Simulation summary

When NaCuHfN2 (space group P-4m2) is calculated with PBEsol, the mean electron mass is 0.29 electron masses. When CsPt2Se3 (space group No. 166) (on the lattice of CsPt2S3) is calculated with PBEsol, the mean electron mass is 0.34 electron masses. We ran rev-vdW-DF2 on PbBeS2 (space group No. 156) and found that its mean electron mass is 0.61 electron masses. When Cd3Zn3STe5 (space group No. 8) (-1.5% biaxial strain in the (001) plane) is calculated with GLLB-SC, the mean electron mass is 0.12 electron masses. When Sc4AlN5 (space group R-3m) is calculated with r²SCAN, the mean electron mass is 0.29 electron masses. We ran PBEsol on NaHZnSiO4 (space group No. 19) (+2.25% biaxial strain in the (100) plane) and found that its mean electron mass is 0.44 electron masses. We ran PBEsol on TiSiC2 (space group No. 160) (-1% biaxial strain in the (0001) plane) (remark: doubtful) and found that its mean electron mass is 0.79 electron masses. When CdZn4S5 (space group No. 156) (-1% biaxial strain in the (0001) plane) is calculated with mBJ, the mean electron mass is 0.41 electron masses. We ran PBE on NaLaTi2O6 (space group No. 121) (remark: doubtful) and found that its mean electron mass is 0.75 electron masses. When AlTaO4 (space group Pbcn) (+1% biaxial strain in the (001) plane) is calculated with PBEsol, the mean electron mass is 0.88 electron masses. We ran r²SCAN on PbCaF4 (space group R-3m) and found that its mean electron mass is 0.58 electron masses. We ran RPBE on Hf3ZrSe8 (space group No. 111) and found that its mean electron mass is 0.43 electron masses.